Calculated properties

Q: What does ωB97M-V//ωB97X-D3(BJ) give for gaseous CuCp(SMe2) (name: (cyclopentadienyl)(dimethyl sulfide)copper) (remark: not checked against measurements; the double hybrid and the other functionals disagree; spin-contaminated)?
A: The anion vertical detachment energy (the anion is in loosely held pieces) is 3.01 eV.

Q: What does optB88-vdW//rev-vdW-DF2 give for the dissociation of adsorbed AlFI2 into adsorbed AlI2 and F on the Al/Ir-terminated IrAl(110) surface (remark: this method puts whole depositions too far uphill)?
A: The reaction energy (each species adsorbed separately) is 1.27 eV.